First-principles data

compound	symmetry	system	functional	remark	result	observed
ordered VSi0.5Ge0.5	P21, #4	-	PET-OMAD-S (machine-learned potential)	-	average volume per atom 13 Å³ per atom	-
BaPt2Au4	I4/mmm	-	MACE-MPA-0 (machine-learned potential)	-	bulk modulus K 114 GPa	-
cadmium copper zinc oxide (Cd2CuZnO4)	P-42m, #111	-	HSEsol	-	ω_max(Γ) of the simulation cell 592.4 cm⁻¹; maximum local spin moment 0.742 μB	-
sodium tantalum arsenide (NaTaAs2)	I-42d, #122	-	rSCAN	-	ΔH_f -0.2 eV/atom	-
lithium mercury bromide (Li2HgBr4)	I-42m, #121	at p = 1.5 GPa	r²SCAN	-	total (electronic + ionic) dielectric constant 7	-
Ga6N4PAs	P3m1, #156	-	r²SCAN+D4	-	ΔH_f -0.4 eV/atom	-
Al4CO4	Cmc21, #36	+1% biaxial (001) strain at constant perpendicular cell length	r²SCAN	without LO-TO splitting	highest phonon wavenumber at q = 0 (without LO–TO splitting) 900 cm⁻¹	-
Sr2LuPO6	Fm-3m	started as Fm-3m	HSE06	-	theoretical energy band gap 6.7 eV	-
Sb2Ge2O7	C2/m, #12	at p = 12 GPa	PBEsol	without LO-TO splitting	highest phonon wavenumber at q = 0 (without LO–TO splitting) 874 cm⁻¹	-
W3Al4	I4/mmm	-	HSE06	-	theoretical energy band gap 0.0 eV	-
barium ruthenium zinc nitride (Ba2RuZnN)	P4/mmm, #123	-	r²SCAN	-	density of states within about 0.2 eV of the Fermi energy 0.539 states/eV per atom; G_VRH 29.75 GPa; Young's modulus (Voigt–Reuss–Hill average) 76.50 GPa; single-crystal elastic constant C11 97.78 GPa; single-crystal elastic constant C12 14.88 GPa; single-crystal elastic constant C13 25.17 GPa	-
ordered Hf0.5Zr0.5RuP	P-4m2, #115	-	PBEsol	-	density of states within about 0.2 eV of the Fermi energy 1.156 states/eV per atom; G_VRH 47.96 GPa; Young's modulus (Voigt–Reuss–Hill average) 131.9 GPa; single-crystal elastic constant C11 241.0 GPa; single-crystal elastic constant C12 141.6 GPa; single-crystal elastic constant C13 146.5 GPa	-
Pd2CuSn	I4/mmm	-1.5% biaxial strain in the (010) plane	TM	-	average volume per atom 15 Å³ per atom	-
ordered Mg0.5Zn0.5O	P4/mmm, #123	[110] axis strained uniaxially by +1%	rigid-ion Morse (force field)	-	strain energy 0.671 meV per atom; uniaxial stress σ (positive in tension) 2.269 GPa	-
barium aluminum sulfide (BaAl2S4)	I422, #97	-	GW (G0W0@HSE06)	-	theoretical smallest valence-to-conduction band gap at the same k-point 5.476 eV	BaAl2S4 (cubic, Pa-3): band gap = 4.1 eV
lanthanum iridium bismuth oxide (LaIrBiO6)	P312, #149	-	OFR2	-	magnetization M 0.1 μ_B/atom	-